Computed values

Task: estimate the PBEsol result for SbRhF6 [R-3, #148].
Answer: electron band mass 0.84 m_e

Q: What does r2SCAN give for Al5As3Se3 [Pmm2, #25] (pressure: 2 GPa)?
A: The electron band mass is 0.33 m_e.

Q: What does MS-B86bl give for Bi2S2Se [Immm, #71]?
A: The electron band mass is 0.17 m_e.

Q: What does LDA give for Mg3Cd2HgSe6 [P3m1]?
A: The electron band mass is 0.09 m_e.

Task: estimate the PBEsol result for CaCsSbCl6 [P312, #149].
Answer: electron band mass 1.21 m_e

Task: estimate the r2SCAN result for FeSbTe [P21/c, #14] (+0.75% uniaxial strain parallel to [100]) (remark: doubtful).
Answer: electron band mass 2.74 m_e

Q: What does LDA give for ordered Rb0.5K0.5CuC2 [P-4m2, #115]?
A: The electron band mass is 0.44 m_e.

Task: estimate the r2SCAN result for ordered AlGaS2.5Se0.5 [C2, #5] (biaxial ε_∥ = -0.75%, (001) plane).
Answer: electron band mass 0.46 m_e

Q: What does SCAN+rVV10 give for AuRb5O2Se [P4/mmm, #123]?
A: The electron band mass is 0.90 m_e.

Task: estimate the PBEsol+D3 result for C3H3N7S3 [P-1, #2] (pressure: 4.5 GPa) (remark: doubtful).
Answer: electron band mass 0.88 m_e

Q: What does r2SCAN give for ScB4As5 [I-4, #82] (remark: doubtful)?
A: The electron band mass is 0.64 m_e.

Task: estimate the r2SCAN result for In3KP2Te2 [P-4m2, #115].
Answer: electron band mass 0.13 m_e

Task: estimate the revTPSS result for ordered In0.4Al0.6As0.2P0.8 [R3m, #160].
Answer: electron band mass 0.34 m_e

Task: estimate the r²SCAN+D3(BJ) result for ordered InTe0.25Se0.25S0.5 [P1, #1].
Answer: electron band mass 0.16 m_e

Q: What does rVV10 give for CH7N7O4 [Pc, #7] (biaxial ε_∥ = -3%, (001) plane)?
A: The electron band mass is 5.12 m_e.

Task: estimate the SG4 result for C14H14I6Sn [Cc].
Answer: electron band mass 0.48 m_e